With harmonic transition-state theory on r2SCAN+rVV10//rev-vdW-DF2, we obtain for H2O2* → OOH* + H* on Ir(111) precovered with 7.8 CO/nm² (1.03 nm² cell) (remark: the same calculation in rev-vdW-DF2 missed its lab check on clean surfaces' barriers; the layer rearranges into a higher form than its reference, and a lower one may exist; any barrier to entering the layer is left out) a log10 of the reaction probability per collision from the gas (300 °C, if the layer doesn't block it) of -2.2.

Calculations on the reaction CH3OH* → CH3O* + H* on Mo(110) precovered with 1.1 PhMe per nm² (1.75 nm² cell) with harmonic transition-state theory on optB88-vdW//rev-vdW-DF2 (remark: the same calculation in rev-vdW-DF2 missed its lab check on clean surfaces' barriers; any barrier to entering the layer is left out) yield a log10 of the reaction probability per collision from the gas (300 °C, if the layer doesn't block it) of 0.0.

With harmonic transition-state theory on r2SCAN+rVV10//rev-vdW-DF2, we obtain for the reaction HCOOH* → COOH* + H* on Ru(0001) precovered with 3.1 Me-amd per nm² (1.59 nm² cell, Me-amd: N,N'-dimethylacetamidinate) (remark: the same calculation in rev-vdW-DF2 missed its lab check on clean surfaces' barriers; any barrier to entering the layer is left out) a log10 of the reaction probability per collision from the gas (300 °C, if the layer doesn't block it) of -0.4.

With harmonic transition-state theory on rev-vdW-DF2, we obtain for the bond-breaking step CH2CHCHCH2* → CH2CHCCH2* + H* on oxygen-precovered rhodium (211), 5.6 O nm⁻² (1.07 nm² cell) (remark: this method missed its lab check on clean surfaces' barriers; the layer rearranges into a higher form than its reference, and a lower one may exist; the search may have missed a lower arrangement of the layer; any barrier to entering the layer is left out) a log10 of the reaction probability per collision from the gas (300 °C, if the layer doesn't block it) of 0.0.